Simulation summary

Crystal  Space group  Method  Result
potassium hexaboride (KB6)  Pm-3m  DFT-r2SCAN  bulk modulus B 139 GPa
potassium tetraperoxotantalate (K3Ta(O2)4)  I-42m  G0W0@r2SCAN  calculated difference between the direct and fundamental G0W0 band gaps without excitonic effects 0.17 eV